Computed values

1. In5AsP4 (space group I-4): r2SCAN+rVV10 density 4.94 g/cm³, energy above competing phases 1 meV/atom, cohesive energy 3.40 eV/atom
2. AgIr3O8 (space group Cmmm, No. 65): DFT-r2SCAN density 10.17 g/cm³, energy above competing phases 40 meV/atom, cohesive energy 4.62 eV/atom, states at Fermi level 0.64 per eV per atom
3. Sr3FeWMoO9 (space group P4mm, No. 99): DFT-r2SCAN density 6.53 g/cm³, energy above competing phases 75 meV/atom, cohesive energy 5.90 eV/atom, states at Fermi level 0.07 per eV per atom
4. ScMo2C2H (space group Immm): DFT-PBEsol density 6.95 g/cm³, energy above competing phases 1 meV/atom, states at Fermi level 0.47 per eV per atom
5. Zn2Be11S12 (space group C2/c, No. 15): DFT-r2SCAN density 2.70 g/cm³, energy above competing phases 40 meV/atom, cohesive energy 4.32 eV/atom
6. Ti4SbN4 (space group I4/mmm, No. 139): DFT-r2SCAN density 5.67 g/cm³, energy above competing phases 104 meV/atom, cohesive energy 6.11 eV/atom, states at Fermi level 0.42 per eV per atom
7. Zr2N (space group P4_2/mnm, No. 136): DFT-PBEsol density 6.92 g/cm³, energy above competing phases -31 meV/atom, states at Fermi level 0.49 per eV per atom
8. CsLa2AgHgTe5 (space group P21/c): DFT-r2SCAN density 6.02 g/cm³, energy above competing phases 39 meV/atom, cohesive energy 3.54 eV/atom
9. RbSnBi (space group C222_1, No. 20): DFT-r2SCAN density 5.74 g/cm³, energy above competing phases 7 meV/atom, cohesive energy 2.44 eV/atom
10. LiNi3AlO8 (space group R-3m, No. 166): r2SCAN+U density 4.58 g/cm³, energy above competing phases 75 meV/atom
11. SbOCl (space group P21/c): r2SCAN+rVV10 density 4.40 g/cm³, energy above competing phases -16 meV/atom, cohesive energy 3.66 eV/atom [measured: density 4.31 g/cm³]
12. Sr2Al2TiGeO6(BO3)2 (space group R-3, No. 148): DFT-r2SCAN density 4.00 g/cm³, energy above competing phases 34 meV/atom, cohesive energy 6.26 eV/atom
13. Y5Bi3O12 (space group Im-3m, No. 229): DFT-r2SCAN density 6.65 g/cm³, energy above competing phases 67 meV/atom, cohesive energy 5.93 eV/atom
14. CsSb2I7 (space group Fmm2, No. 42): r2SCAN+rVV10 density 4.76 g/cm³, energy above competing phases 65 meV/atom, cohesive energy 2.24 eV/atom
15. Be2SeS (space group I-42d, No. 122): r2SCAN+rVV10 density 3.43 g/cm³, energy above competing phases 10 meV/atom, cohesive energy 4.47 eV/atom
16. Sm2GeO5 (space group C2/c, No. 15): DFT-r2SCAN density 6.34 g/cm³, energy above competing phases 6 meV/atom
17. In2Ga2GeO5N2 (space group P63mc): DFT-r2SCAN density 6.65 g/cm³, energy above competing phases 52 meV/atom, cohesive energy 4.58 eV/atom
18. (As2F2)(AsCl3)6 (space group P-1, No. 2): rev-vdW-DF2 density 2.55 g/cm³, energy above competing phases 87 meV/atom
19. TiGe3O8 (space group Immm, No. 71): DFT-r2SCAN density 5.65 g/cm³, energy above competing phases 29 meV/atom, cohesive energy 5.39 eV/atom
20. Cu2ZnGaSi2P3S3 (space group P3_1, No. 144): DFT-r2SCAN density 3.81 g/cm³, energy above competing phases 26 meV/atom, cohesive energy 3.89 eV/atom
21. Ta5NbRe4 (space group P4/mmm, No. 123): DFT-r2SCAN density 17.51 g/cm³, energy above competing phases 9 meV/atom, cohesive energy 7.98 eV/atom, states at Fermi level 0.25 per eV per atom
22. BaSe2 (barium diselenide) (space group C222_1, No. 20): r2SCAN+rVV10 density 4.96 g/cm³, energy above competing phases 11 meV/atom, cohesive energy 4.18 eV/atom [measured: BaSe2 (ThC2 type, C2/c): density 4.94 g/cm³ (X-ray diffraction)]
23. CsMnH3 (space group P63/mmc): DFT-r2SCAN density 3.49 g/cm³, energy above competing phases 11 meV/atom, cohesive energy 2.37 eV/atom
24. Hf3Co2Cu2Sb4 (space group Cmm2, No. 35): DFT-r2SCAN density 9.52 g/cm³, cohesive energy 4.64 eV/atom